DFT results

formula, symmetry, case, functional, remark, "lowest resonance frequency in phonon scattering from the phase shifts, including broad resonances [THz]"
3C-silicon carbide, "F-43m, No. 216", "lithium substituting for carbon (Li_C), net charge +1 e, 2 unpaired e⁻, Li relaxed off-site as in an interstitial-vacancy complex", PBEsol (partly with r²SCAN force constants) + T-matrix, "not checked against measurements; the defect's scattering is probably a little low; a charged defect's resonance can depend on the cell's size; leaves out scattering by the defect's spin or reorientation; from a small supercell, whose images affect the defect strongly; rough, as an atom is too loosely held to be harmonic; sensitive to a small gap between the defect's levels", 0.85